Compound	Space group	Functional	States at the Fermi level [per eV per atom]
Ca3Ni3Cu	Cmcm	r²SCAN	0.64
MgCuAg$_{2}$	No. 225	r²SCAN	0.29
Sr2RhZn5	I4mm	r²SCAN	0.57
BaSrAg	No. 12	r²SCAN	0.94
Pu$_{2}$SbTe	No. 123	r²SCAN+rVV10	1.46
Zr$_{2}$Ni$_{6}$Zn	No. 164	r²SCAN	0.57
Sc$_{6}$RhSn$_{2}$	No. 189	r²SCAN	0.65
MgFe$_{4}$Al$_{8}$	No. 139	r²SCAN	0.42
Mg$_{7}$Rh$_{2}$In$_{2}$	No. 71	r²SCAN	0.33
LaAu$_{3}$In$_{4}$	No. 123	r²SCAN	0.42
Pd$_{7}$Au$_{5}$	No. 12	r²SCAN	1.00
Cu$_{3}$Al	No. 139	r²SCAN	0.31
SrIrPdAl$_{2}$	No. 129	r²SCAN	0.46
CaAu$_{2}$Bi	No. 225	r²SCAN	0.50
Mn$_{2}$Al$_{3}$Si$_{2}$	No. 8	r²SCAN	0.28
SrZn$_{6}$Ga$_{4}$	No. 187	r²SCAN	0.22